Computed values

We ran rev-vdW-DF2 on NbCl3 on Si-terminated NbSi2(10-12) (remark: the surface itself rearranges) and found that its minimum bond length from adsorbed-species niobium to surface silicon is 2.59 Å, its shortest bond from adsorbate Nb to surface Nb is 2.98 Å, its minimum bond length from adsorbed-species chlorine to surface niobium is 2.57 Å and its d_max(Nb-Cl) within the adsorbate is 2.50 Å.